Ti2Cu3Ag3 intermetallic (space group Pmm2, #25) by LDA → density of states within about 0.2 eV of the Fermi energy 0.728 states/eV per atom
diindium trisulfide (In2S3) (space group Cm, #8) by HSE06 → average distance from the In site to its 4 nearest neighbors 2.481 Å
thallium vanadium nitride TlVN2 (space group Fd-3m, #227) by r2SCAN → average electron effective mass 0.27 m₀
Pd8AgGe2 (space group C2/m) by r2SCAN → average distance from the Ag site to its 12 nearest neighbors 2.888 Å
barium strontium tin hydride BaSrSn2H12 (space group R-3m, #166) by PBEsol → average electron effective mass 0.26 m₀
Pb4SSe3 (space group P4/mmm) by r2SCAN (remark: doubtful: it includes the strain energy of another functional's geometry) → formation energy -0.7 eV atom⁻¹
chromium gallium fluoride CrGaF6 (space group P-3, #147) by MACE-MPA-0 (machine-learned potential) → cell volume per atom 13 Å^3/atom
MgZnGa intermetallic (space group I4mm, #107) by MS0 (remark: doubtful: it relaxed to a cell whose proportions differ from the given one's by over 8%) → cell volume per atom 18 Å^3/atom
HNaTe (space group P4/nmm, #129) by HSE06+BSE → binding energy Eb of the lowest-energy direct exciton 0.743 eV, E_opt (first bright exciton) 2.418 eV
Mg3Se3TeZn (space group Pmm2, #25) by MN12-SX → calculated Eg^dir 2.579 eV
chromium platinum cobalt phosphide CrPt4CoP (space group P4/mmm, #123), same cell size and shape as CrPt4PdP by HSE06 → density of states within about 0.2 eV of the Fermi energy 0.366 states/eV per atom, electron spin polarization in an energy window around EF 32.77 %, max. atomic spin moment ms 3.348 μ_B
yttrium lutetium aluminum oxide YLuAl2O6 (space group P-3m1, #164), uniaxial strain ε = +2% along [1-100] by revTPSS → cell volume per atom 11 Å^3/atom